Calculated properties

The recoil ejection of H from the surface of non-crystalline Al2O3 with OH, in reconstructed form (outward normal impulse on an outermost hydrogen atom bound to 1 surface oxygen atom, 1.11 nm² simulation cell at 0 K) was studied in r2SCAN (remark: a learned potential made the glass), where its H–O distance (bond to the surface, before recoil) equals 0.97 Å, its net atomic charge from Bader analysis of the H atom about to be kicked equals 0.65 e and its pre-recoil average Bader net charge of the oxygen atoms bonded to it equals -1.44 e.